Q: What does GGA-PBE give for HoNiP (I4_1md, tetragonal)?
A: The formation enthalpy is -1.2 eV atom⁻¹.

Q: What does DFT-LDA give for BiGe2SbTe5 (P1, triclinic) (P1 order with 67% unlike pairs) (remark: doubtful: it includes the strain energy of another functional's geometry)?
A: The formation enthalpy is -0.1 eV atom⁻¹.